Calculated properties

## (0001) face of wurtzite-structure ZnO after hydroxylation, carrying 5.6 OH bridges per nm², surface Zn atom (bonded to 4 O; 1.2 Å below the adsorbate-free surface's top heavy atom; one of 5 alike) beside reacted SiHMe3 (split into C3H9Si (on O) and H (on Zn)), coverage 0.92 per nm²
r²SCAN ΔSCF on r²SCAN+rVV10 geometries results
remark: its lab check passed, but had no case like this; the slab has an unscreened polarization field; other products may be lower
final-state relaxation term in BE(Zn 2p3/2) − BE(substrate Zn 2p3/2): 0.25 eV